Q: What does a calculation of effective masses (r2SCAN on HSE06's structure, without spin-orbit coupling) give for CdZnGe₂O₆ (C2/c)?
A: The magnitude of the exchange splitting of the valence band edge is 0.00 eV.

Task: estimate the a calculation of effective masses (r2SCAN on HSE06's structure, without spin-orbit coupling) result for Ba₂LuAsO₆ (Fm-3m).
Answer: magnitude of the exchange splitting of the valence band edge 0.00 eV

Q: What does a calculation of effective masses (r2SCAN on HSE06's structure, without spin-orbit coupling) give for Sr₃PbSe₃S (Pm-3m)?
A: The magnitude of the exchange splitting of the valence band edge is 0.00 eV and the r2SCAN mean effective mass m* of the heavier carrier type is 0.20 mₑ.

Q: What does a calculation of effective masses (r2SCAN on HSE06+D3's structure, without spin-orbit coupling) give for Hg₃ZrSe₂Cl₆ (P2₁/c)?
A: The magnitude of the exchange splitting of the valence band edge is 0.00 eV.

Q: What does a calculation of effective masses (r2SCAN on HSE06's structure, without spin-orbit coupling) give for Ba₂HfSnO₆ (I4/mmm)?
A: The magnitude of the exchange splitting of the valence band edge is 0.00 eV.

Q: What does a calculation of effective masses (r2SCAN on HSE06's structure, without spin-orbit coupling) give for In₂GeSiO₆ (P-31c)?
A: The magnitude of the exchange splitting of the valence band edge is 0.00 eV.

Q: What does a calculation of effective masses (r2SCAN on HSE06+D3's structure, without spin-orbit coupling) give for ordered Sn₀.₅Ge₀.₅I₂ (P2/m)?
A: The magnitude of the exchange splitting of the valence band edge is 0.00 eV.

Task: estimate the a calculation of effective masses (r2SCAN on HSE06's structure, without spin-orbit coupling) result for ZnGa₂GeO₆ (R3).
Answer: magnitude of the exchange splitting of the valence band edge 0.00 eV

Task: estimate the a calculation of effective masses (r2SCAN on HSE06's structure, without spin-orbit coupling) result for Ruddlesden-Popper dibarium stannate (I4/mmm).
Answer: magnitude of the exchange splitting of the valence band edge 0.00 eV

Task: estimate the a calculation of effective masses (r2SCAN on HSE06's structure, without spin-orbit coupling) result for cubic barium tin oxide.
Answer: magnitude of the exchange splitting of the valence band edge 0.00 eV

Q: What does a calculation of effective masses (r2SCAN on HSE06's structure, without spin-orbit coupling) give for NaCuZrSe₃ (Cmcm)?
A: The magnitude of the exchange splitting of the valence band edge is 0.00 eV and the r2SCAN mean effective mass m* of the heavier carrier type is 0.65 mₑ.

Task: estimate the a calculation of effective masses (r2SCAN on HSE06's structure, without spin-orbit coupling) result for In₂O₂(CO₃) (P1).
Answer: magnitude of the exchange splitting of the valence band edge 0.00 eV

Task: estimate the a calculation of effective masses (r2SCAN on HSE06+D3's structure, without spin-orbit coupling) result for ZrSnS₄ (P2/m).
Answer: magnitude of the exchange splitting of the valence band edge 0.00 eV

Q: What does a calculation of effective masses (r2SCAN on HSE06's structure, without spin-orbit coupling) give for Ca2SeS (R-3m)?
A: The magnitude of the exchange splitting of the valence band edge is 0.00 eV.

Task: estimate the a calculation of effective masses (r2SCAN on HSE06+D3's structure, without spin-orbit coupling) result for AgSbI₄ (C2/m).
Answer: magnitude of the exchange splitting of the valence band edge 0.00 eV

Task: estimate the a calculation of effective masses (r2SCAN on HSE06+D3's structure, without spin-orbit coupling) result for I-Cu2WS4 (I-42m).
Answer: magnitude of the exchange splitting of the valence band edge 0.00 eV

Task: estimate the a calculation of effective masses (r2SCAN on HSE06's structure, without spin-orbit coupling) result for RbYO₂ (P6₃/mmc).
Answer: magnitude of the exchange splitting of the valence band edge 0.00 eV

Q: What does a calculation of effective masses (r2SCAN on HSE06's structure, without spin-orbit coupling) give for Cs₂RhTlH₆ (Fm-3m)?
A: The magnitude of the exchange splitting of the valence band edge is 0.00 eV and the r2SCAN mean effective mass m* of the heavier carrier type is 6.33 mₑ.

Q: What does r2SCAN+D4 give for Sb2OSeS (C2/m)?
A: The magnitude of the exchange splitting of the valence band edge is 0.00 eV.

Q: What does a calculation of effective masses (r2SCAN on HSE06's structure, without spin-orbit coupling) give for Cu2SiS3 (Imm2)?
A: The magnitude of the exchange splitting of the valence band edge is 0.00 eV and the r2SCAN mean effective mass m* of the heavier carrier type is 1.09 mₑ.

Q: What does a calculation of effective masses (r2SCAN on HSE06+D3's structure, without spin-orbit coupling) give for tetragonal scheelite thallium(I) perrhenate?
A: The magnitude of the exchange splitting of the valence band edge is 0.00 eV.

Task: estimate the a calculation of effective masses (r2SCAN on HSE06's structure, without spin-orbit coupling) result for YGeSbO₆ (P312).
Answer: magnitude of the exchange splitting of the valence band edge 0.00 eV

Q: What does a calculation of effective masses (r2SCAN on HSE06's structure, without spin-orbit coupling) give for Mg₆SbPN₂ (P4/mmm)?
A: The magnitude of the exchange splitting of the valence band edge is 0.00 eV and the r2SCAN mean effective mass m* of the heavier carrier type is 0.29 mₑ.

Task: estimate the a calculation of effective masses (r2SCAN on HSE06+D3's structure, without spin-orbit coupling) result for CaSnI4 (Pmm2).
Answer: magnitude of the exchange splitting of the valence band edge 0.00 eV